First-principles data

tetragonal Al$_3$Ru$_2$ (I4/mmm, #139), Li solute, element-rich limits at μ$_i$ = μ$_i$(pure element) or where a vacancy formation energy reaches zero, other compounds neglected
functional: optB86b-vdW on r²SCAN geometries
remark: the same calculation in r2SCAN missed its lab check; this route is in doubt
activation energy for Ru-vacancy-mediated diffusion at equilibrium under Ru-rich conditions, referenced to the most stable site: 6.24 eV
Q (V_Al mechanism, equilibrium, Ru-rich, from the most stable site): 2.73 eV
Q (V_Ru mechanism, equilibrium, Al-rich, from the most stable site): 3.46 eV
activation energy for Al-vacancy-mediated diffusion at equilibrium under Al-rich conditions, referenced to the most stable site: 5.52 eV